Calculations on Ca2ZrPbO6 (R3, rhombohedral) with GGA-PBEsol yield a GH of 61.75 GPa, a Hill Young's modulus EH of 160.9 GPa, an elastic stiffness c11 of 243.7 GPa, an elastic stiffness c12 of 117.4 GPa, an elastic stiffness c13 of 89.50 GPa and an elastic stiffness c33 of 173.3 GPa.
With SevenNet-0 (machine-learned potential), we obtain for Sc2Cu2Sn (Cmmm, orthorhombic) a GH of 25.44 GPa, a Hill Young's modulus EH of 69.87 GPa, a Poisson's ratio (Hill) of 0.373, an aggregate compressional wave velocity VP of 4.561 km s⁻¹, a speed of sound (shear waves, polycrystal) of 2.052 km s⁻¹ and a θD from elastic constants of 260.7 K.
Calculations on LiSrP (Pnma) with PET-OMAD-S (machine-learned potential) yield a GH of 28.94 GPa, a Hill Young's modulus EH of 70.61 GPa, a maximum zone-centre vibrational frequency of the computational cell of 373.4 1/cm, a Poisson's ratio (Hill) of 0.220, an aggregate compressional wave velocity VP of 4.931 km s⁻¹ and a speed of sound (shear waves, polycrystal) of 2.955 km s⁻¹.
With SevenNet-0 (machine-learned potential), we obtain for Y3Cu4Si3Ge (Imm2) a GH of 40.19 GPa, a Hill Young's modulus EH of 107.3 GPa, a maximum zone-centre vibrational frequency of the computational cell of 334.5 1/cm, an E_mix (ref. Y3Cu4Si4 and Y3Cu4Ge4, both Immm) of -3.121 meV atom⁻¹, a Poisson's ratio (Hill) of 0.336 and an aggregate compressional wave velocity VP of 5.206 km s⁻¹.
With PET-MAD-S 1.6 (machine-learned potential), we obtain for Ga2Mg5Bi (I4/mmm, tetragonal) a GH of 23.93 GPa, a Hill Young's modulus EH of 61.85 GPa, a maximum zone-centre vibrational frequency of the computational cell of 283.8 1/cm, an E_mix (ref. GaBi3 and GaMg3, both Pm-3m) of -35.58 meV atom⁻¹, a Poisson's ratio (Hill) of 0.292 and an aggregate compressional wave velocity VP of 4.237 km s⁻¹.
Calculations on ordered Ta0.25Nb0.75Sn2 (P422, tetragonal) with PET-OMat-S (machine-learned potential) yield a GH of 50.39 GPa, a Hill Young's modulus EH of 126.7 GPa, a maximum zone-centre vibrational frequency of the computational cell of 242.4 1/cm, an E_mix (ref. TaSn2 and NbSn2, both I4/mcm) of 1.293 meV atom⁻¹, a Poisson's ratio (Hill) of 0.257 and an aggregate compressional wave velocity VP of 4.254 km s⁻¹.
Calculations on Rh2CoAl3 (P4/mmm, tetragonal) with MACE-MPA-0 (machine-learned potential) yield a GH of 108.2 GPa, a Hill Young's modulus EH of 275.2 GPa, an elastic stiffness c11 of 328.5 GPa, an elastic stiffness c12 of 132.7 GPa, an elastic stiffness c13 of 143.2 GPa and an elastic stiffness c33 of 317.4 GPa.
With HSE, we obtain for CsKPdH6 (F-43m) a GH of 5.10 GPa, a Hill Young's modulus EH of 13.60 GPa, an E_mix (ref. K2PdH6 and Cs2PdH6, both Fm-3m) of 17.49 meV atom⁻¹, a Poisson's ratio (Hill) of 0.333, an aggregate compressional wave velocity VP of 2.667 km s⁻¹ and a speed of sound (shear waves, polycrystal) of 1.333 km s⁻¹.
Calculations on Ga7BAs4Sb4 (Amm2) with MACE-MPA-0 (machine-learned potential) yield a GH of 27.92 GPa, a Hill Young's modulus EH of 71.79 GPa, a Poisson's ratio (Hill) of 0.286 and a Vickers hardness HV from an empirical formula of 4.216 GPa.
Calculations on Ti3Rh2NiGaAl2 (Amm2, orthorhombic) with PET-OMat-S (machine-learned potential) yield a GH of 63.09 GPa, a Hill Young's modulus EH of 165.5 GPa and a Poisson's ratio (Hill) of 0.312.
With PET-OMAD-S (machine-learned potential), we obtain for TaMoC2 (P2) a GH of 168.1 GPa, a Hill Young's modulus EH of 424.4 GPa, a Poisson's ratio (Hill) of 0.262, an aggregate compressional wave velocity VP of 6.689 km s⁻¹, a speed of sound (shear waves, polycrystal) of 3.797 km s⁻¹ and a θD from elastic constants of 570.1 K.
With GGA-PBEsol, we obtain for NaSrPb3B3N6 (R-3m, rhombohedral) a GH of 39.66 GPa, a Hill Young's modulus EH of 102.4 GPa, a maximum zone-centre vibrational frequency of the computational cell of 1648 1/cm, a Poisson's ratio (Hill) of 0.291, an aggregate compressional wave velocity VP of 4.500 km s⁻¹ and a speed of sound (shear waves, polycrystal) of 2.444 km s⁻¹.
Calculations on ScPd7Ge2 (I4/mmm, tetragonal) with SevenNet-l3i5 (machine-learned potential) yield a GH of 36.46 GPa, a Hill Young's modulus EH of 100.1 GPa, an elastic stiffness c11 of 170.8 GPa, an elastic stiffness c12 of 110.0 GPa, an elastic stiffness c13 of 112.5 GPa and an elastic stiffness c33 of 164.1 GPa.
With GGA-PBEsol, we obtain for CdSnAsSb (Cc, monoclinic) a GH of 20.08 GPa, a Hill Young's modulus EH of 52.91 GPa, a Poisson's ratio (Hill) of 0.318, an aggregate compressional wave velocity VP of 3.618 km s⁻¹, a speed of sound (shear waves, polycrystal) of 1.871 km s⁻¹ and a θD from elastic constants of 198.6 K.
Calculations on Li2BeSi (Imm2) with SevenNet-l3i5 (machine-learned potential) yield a GH of 23.88 GPa, a Hill Young's modulus EH of 63.47 GPa, an elastic stiffness c11 of 101.3 GPa, an elastic stiffness c12 of 42.18 GPa, an elastic stiffness c44 of 20.69 GPa and a Poisson's ratio (Hill) of 0.329.
With MACE-MPA-0 (machine-learned potential), we obtain for Cs2AgCl (Cmcm, orthorhombic) a GH of 3.37 GPa, a Hill Young's modulus EH of 8.77 GPa, a Poisson's ratio (Hill) of 0.302, an aggregate compressional wave velocity VP of 1.813 km s⁻¹, a speed of sound (shear waves, polycrystal) of 0.965 km s⁻¹ and a θD from elastic constants of 88.99 K.
Calculations on YLuBi2O8 (C2, monoclinic) with r²SCAN yield a GH of 59.24 GPa, a Hill Young's modulus EH of 156.3 GPa, a Poisson's ratio (Hill) of 0.320, an aggregate compressional wave velocity VP of 5.082 km s⁻¹, a speed of sound (shear waves, polycrystal) of 2.616 km s⁻¹ and a θD from elastic constants of 371.4 K.
With MACE-MPA-0 (machine-learned potential), we obtain for PtAg3 (R-3m, rhombohedral) a GH of 37.84 GPa, a Hill Young's modulus EH of 102.5 GPa, an elastic stiffness c11 of 196.4 GPa, an elastic stiffness c12 of 93.43 GPa, an elastic stiffness c13 of 74.32 GPa and an elastic stiffness c33 of 180.1 GPa.
Calculations on La2PbO5 (Pbam, orthorhombic) with r²SCAN yield a GH of 61.79 GPa, a Hill Young's modulus EH of 162.3 GPa, a Poisson's ratio (Hill) of 0.314, an aggregate compressional wave velocity VP of 5.246 km s⁻¹, a speed of sound (shear waves, polycrystal) of 2.734 km s⁻¹ and a θD from elastic constants of 376.2 K.
With EAM (force field), we obtain for Fe2PtPdNi2 (P4/mmm, tetragonal) (remark: doubtful: it relaxed to a cell whose proportions differ from the given one's by over 8%) a GH of 41.68 GPa, a Hill Young's modulus EH of 115.6 GPa, an elastic stiffness c11 of 229.4 GPa, an elastic stiffness c12 of 139.4 GPa, an elastic stiffness c13 of 167.8 GPa and an elastic stiffness c33 of 165.4 GPa.
Calculations on ordered Mo0.5W1.5S3 (Pm, monoclinic) with SevenNet-l3i5 (machine-learned potential) yield a GH of 40.41 GPa, a Hill Young's modulus EH of 106.4 GPa, a maximum zone-centre vibrational frequency of the computational cell of 399.4 1/cm, an E_mix (ref. Mo2S3 and W2S3, both P21/m) of 3.505 meV atom⁻¹, a Poisson's ratio (Hill) of 0.316 and an aggregate compressional wave velocity VP of 4.224 km s⁻¹.
With PET-MAD-S 1.6 (machine-learned potential), we obtain for TiV2Mo (Fm-3m, cubic) a GH of 22.22 GPa, a Hill Young's modulus EH of 63.60 GPa, an elastic stiffness c11 of 191.9 GPa, an elastic stiffness c12 of 134.8 GPa, an elastic stiffness c44 of 18.76 GPa and a Poisson's ratio (Hill) of 0.431.
With PET-OMat-S (machine-learned potential), we obtain for ZrTaW4 (P63mc, hexagonal) a GH of 69.11 GPa, a Hill Young's modulus EH of 187.4 GPa, a maximum zone-centre vibrational frequency of the computational cell of 268.6 1/cm, an E_mix (ref. TaW2 and ZrW2, both P63/mmc) of -2.166 meV atom⁻¹, a Poisson's ratio (Hill) of 0.356 and an aggregate compressional wave velocity VP of 4.483 km s⁻¹.
Calculations on CrPd8 (I4/mmm, tetragonal) with PET-OMat-S (machine-learned potential) (remark: not the ground state) yield a GH of 56.32 GPa, a Hill Young's modulus EH of 150.7 GPa, an elastic stiffness c11 of 252.8 GPa, an elastic stiffness c12 of 58.52 GPa, an elastic stiffness c13 of 141.0 GPa and an elastic stiffness c33 of 221.3 GPa.
Calculations on LaRu2GeN (Cmcm) with PET-MAD-S 1.6 (machine-learned potential) yield a GH of 59.15 GPa, a Hill Young's modulus EH of 157.3 GPa, a Poisson's ratio (Hill) of 0.330, an aggregate compressional wave velocity VP of 5.142 km s⁻¹, a speed of sound (shear waves, polycrystal) of 2.591 km s⁻¹ and a θD from elastic constants of 342.4 K.
With PET-OMat-S (machine-learned potential), we obtain for MgCu3Ga2 (P63/mmc) a GH of 22.35 GPa, a Hill Young's modulus EH of 61.86 GPa, an elastic stiffness c11 of 141.3 GPa, an elastic stiffness c12 of 94.53 GPa, an elastic stiffness c13 of 56.73 GPa and an elastic stiffness c33 of 117.2 GPa.
Calculations on Cs4Cu3AgO4 (Fmm2, orthorhombic) with r²SCAN yield a GH of 9.56 GPa, a Hill Young's modulus EH of 25.60 GPa, an E_mix (ref. CsAgO and CsCuO, both I4/mmm) of -0.399 meV atom⁻¹, a Poisson's ratio (Hill) of 0.339, an aggregate compressional wave velocity VP of 2.823 km s⁻¹ and a speed of sound (shear waves, polycrystal) of 1.393 km s⁻¹.
Calculations on SrCaY4O8 (F-43m) with HSE yield a GH of 47.20 GPa, a Hill Young's modulus EH of 125.0 GPa, an E_mix (ref. SrY2O4 and CaY2O4, both Fd-3m) of 2.281 meV atom⁻¹, a Poisson's ratio (Hill) of 0.324, an aggregate compressional wave velocity VP of 6.364 km s⁻¹ and a speed of sound (shear waves, polycrystal) of 3.246 km s⁻¹.
With PET-MAD-S 1.6 (machine-learned potential), we obtain for Au3Zn (R-3m, rhombohedral) a GH of 20.25 GPa, a Hill Young's modulus EH of 57.25 GPa, an elastic stiffness c11 of 128.0 GPa, an elastic stiffness c12 of 101.0 GPa, an elastic stiffness c13 of 91.99 GPa and an elastic stiffness c33 of 176.2 GPa.
Calculations on WC-type molybdenum monocarbide with SevenNet-l3i5 (machine-learned potential) yield a GH of 154.6 GPa, a Hill Young's modulus EH of 406.7 GPa, an elastic stiffness c11 of 538.8 GPa, an elastic stiffness c12 of 285.8 GPa, an elastic stiffness c13 of 219.3 GPa and an elastic stiffness c33 of 807.4 GPa.
With EAM (force field), we obtain for Mo6CuPt (Pm-3) a GH of 100.0 GPa, a Hill Young's modulus EH of 261.4 GPa, a maximum zone-centre vibrational frequency of the computational cell of 345.6 1/cm, an E_mix (ref. Mo3Pt and Mo3Cu, both Pm-3n) of -3.652 meV atom⁻¹, a Poisson's ratio (Hill) of 0.306 and an aggregate compressional wave velocity VP of 5.706 km s⁻¹.
Calculations on Ba4TeSeH4 (Cmmm, orthorhombic) with GGA-PBEsol yield a GH of 17.56 GPa, a Hill Young's modulus EH of 45.28 GPa, a maximum zone-centre vibrational frequency of the computational cell of 872.8 1/cm, an E_mix (ref. Ba2TeH2 and Ba2SeH2, both I4/mmm) of 10.56 meV atom⁻¹, a Poisson's ratio (Hill) of 0.289 and an aggregate compressional wave velocity VP of 3.401 km s⁻¹.